First-principles data

Formula; Symmetry; Method; Remark; Excess enthalpy over a mechanical mixture of Fd-3m SiO2 and Fd-3m SnO2 [meV atom⁻¹]
tetragonal Sn3SiO8; P-4m2, No. 115; LAK; doubtful: it includes the strain energy of another functional's geometry; 27.14